Computed values

With our DFT code (PBE, 216 sites), we obtain for the singly negative NV defect in zinc-blende SiC with one tin atom in a side position and two in back positions at a strain of (+1.3%, +1.3%, 0%) an axial zero-field splitting (ZFS) constant D of 970.1 MHz and a non-axial zero-field splitting parameter E of 61.3 MHz.
Calculations on ZnTe (dopant: As, doping density: 10^20/cm³, growth: 1000 °C at anion share 0.2) with VASP (PBEsol) yield a log10 of the hole concentration in cm⁻³ of 20.00, an acceptor depth of 0.0447 eV, a log10 of the compensating charge density in cm⁻³ of 15.76 and a dopant chemical potential relative to saturation of -0.298 eV.
With r2SCAN+rVV10, we obtain for Ce2BCN (Cmcm) a largest site-resolved magnetic moment of 0.28 μ_B, a saturation magnetisation μ_0M_s of 0.06 T, an absolute DOS spin polarization at EF of 52 % and an energy by which FM order is favored over the best competing order of -1 meV per magnetic atom.
With a learned potential, on slabs that it relaxed and DFT didn't, we obtain for B1 H1 Ti1 (R-3m, rhombohedral) a weighted surface energy ⟨γ⟩ from the Wulff construction (slabs optimised with an ML potential, not with DFT) of 2.15 J m-2, an area fraction of the dominant facet family in the Wulff shape (MLIP-relaxed slabs, no DFT relaxation) of 43 %, an equilibrium morphology flatness from MLFF-optimised slabs without DFT re-optimisation of 2.07, a Wulff shape elongation (MLIP-relaxed slabs, no DFT relaxation) of 1 and a Wulff particle sphericity Ψ (surface slabs relaxed by a machine-learning force field, not DFT) of 0.84.